free-standing ZrO$_{2}$ slab (parent phase: monoclinic P21/c, orientation: (100), cation layers: 6), with 1 HF taken up on each face per 28 Å² cell by one-shot HSE06 on r2SCAN+rVV10 orbitals and geometries (remark: not checked against measurements; sensitive to the arrangement of H; the k-mesh can miss a band edge) -> ionisation energy (mean of both faces) 9.00 eV, EA (average of both surfaces) 3.53 eV, calculated bandgap energy (counting any surface states) 5.47 eV
freestanding (100)-oriented antipolar Pbca HfO$_{2}$ thin film with a thickness of 2 cation layers, indexed on a 10.0 × 5.2 × 5.0 Å cell, bare by HSE06 on r2SCAN+rVV10 geometries (remark: this method missed its lab check; the k-mesh can miss a band edge) -> ionisation energy from the bulk band edge (mean of both faces) 8.31 eV
slab model of the orthorhombic Pca21 Hf$_{0.5}$Zr$_{0.5}$O$_{2}$ (111) surface (free-standing, 4 cation layers), polar axis c, Hf and Zr in alternate planes, with 4 H2O taken up on each face and 1 × (H⁺ taken off on the positive face and H⁺ added on the negative face) per 45 Å² cell by r2SCAN+rVV10 (remark: the same calculation in HSE06 missed its lab check; some molecules are loosely bound and turn easily; sensitive to the arrangement of H; the k-mesh can miss a band edge) -> ionisation energy from the bulk band edge (polarisation's positive face) 5.93 eV, ionization energy (IE) from the bulk VBM at the face with negative polarization charge 5.32 eV